DFT-r2SCAN run on bixbyite In2O3 in Ia-3, Fe on In's site, S6-symmetric In site, neutral, 5 unpaired electrons finished: distance of the iron atom from its nominal lattice position = 0.00 Å